Calculated properties

r2SCAN+U+rVV10 gives Rb2NaCrBr6 (Fm-3m) a volume of 30.2 Å³/atom.
r2SCAN+rVV10 predicts that Sn4SbTe2Se (P2/m, #10) has a volume of 29.4 Å³/atom.
r2SCAN+U gives Ca2LaUO6 (Pc, #7) a volume of 14.9 Å³/atom.
r2SCAN predicts that BaNiCuSi (P63mc, #186) has a volume of 20.4 Å³/atom.
r2SCAN gives Tl-1212 TlSr2CaCu2O7 a volume of 13.0 Å³/atom.
r2SCAN+rVV10 predicts that TlSrPO4 (P21/m, #11) has a volume of 17.0 Å³/atom.
r2SCAN predicts that Au12Zn3In (P4/mmm, #123) has a volume of 17.1 Å³/atom.
r2SCAN+rVV10 predicts that Fr2KTaTe4 (I-42m) has a volume of 45.2 Å³/atom.